When a gain peak (mostly the Si-O stretch of OH bonded to Si) in the infrared difference spectrum (after less before, reacting groups only, field normal to the surface, 20 cm-1 line width) of the step Mg-O-H* + Hf(NMe2)4 → Mg-O-Hf(NMe2)3* + HNMe2 (earlier: MgCp2 binds at O-H and loses Cp as CpH, then H2O replaces the grafted group's Cp with OH, releasing CpH) on hydroxylated α-cristobalite SiO2(101) (single silanols, 4.9 OH/nm²) (1.6 nm² surface cell) is calculated with r2SCAN+rVV10 (remark: not checked against measurements; other bonds also changed, which the equation doesn't show; the product may have lower forms), the IR intensity gained per cell (single-line equivalent at equal height) is 53 km/mol.
We ran r2SCAN+rVV10 on a gain peak (mostly the bend of CH bonded to two C, Mo and Pt) in the infrared difference spectrum (after less before, reacting groups only, field normal to the surface, 20 cm-1 line width) of the step Pt(MeCp)Me3 → Pt(MeCp)Me2* + Me* on bare Mo(110) (1.1 nm² cell) (remark: not checked against measurements; other bonds also changed, which the equation doesn't show; the product may have lower forms) and found that its IR intensity gained per cell (single-line equivalent at equal height) is 3.0 km/mol.
When a gain peak (mostly the antisymmetric N-C stretch of CH3 bonded to N; the higher in wavenumber of 2 such) in the infrared difference spectrum (after less before, reacting groups only, field normal to the surface, 20 cm-1 line width) of the step Hf(NMe2)4 → Hf(NMe2)3* + NMe2* on bare buckled-dimer Ge(100)-p(2×2) surface (1.3 nm² surface cell) is calculated with r2SCAN+rVV10 (remark: not checked against measurements; the product may have lower forms), the IR intensity gained per cell (single-line equivalent at equal height) is 15 km/mol.
When a gain peak (mostly the antisymmetric C-H stretch of CH3 bonded to In; the lower in wavenumber of 2 such) in the infrared difference spectrum (after less before, reacting groups only, field normal to the surface, 20 cm-1 line width) of the step O-H* + InMe3 → O-InMe2* + CH4 on hydroxylated monoclinic HfO2(-111), with 2.3 terminal OH and 2.3 bridging OH per nm² (1.3 nm² cell) is calculated with r2SCAN+rVV10 (remark: not checked against measurements; noisy force constants; the product may have lower forms), the IR intensity gained per cell (single-line equivalent at equal height) is 9.6 km/mol.
We ran r2SCAN+rVV10 on a gain peak (mostly the C-H stretch of CH bonded to two C and W) in the infrared difference spectrum (after less before, reacting groups only, field normal to the surface, 20 cm-1 line width) of the step aniline → NHPh* + H* (aniline dissociates at a bond to H) on pristine W(110) slab (1.1 nm² surface cell) (remark: not checked against measurements; the product may have lower forms) and found that its IR intensity gained per cell (single-line equivalent at equal height) is 1.4 km/mol.
When a gain peak (mostly the O-H stretch of hydrogen-bonded OH bonded to two Zn) in the infrared difference spectrum (after less before, reacting groups only, field normal to the surface, 20 cm-1 line width) of the step O-H* + O-WF5* → (O)2WF4* + HF (earlier: WF6 binds at O-H and loses F as HF) on amorphous InGaZnO4 surface carrying 6.9 × 10¹⁴ OH/cm² (1.2 nm² surface cell) is calculated with r2SCAN+rVV10 (remark: not checked against measurements; one small patch, and a learned potential made the glass; the product may have lower forms), the IR intensity gained per cell (single-line equivalent at equal height) is 100 km/mol.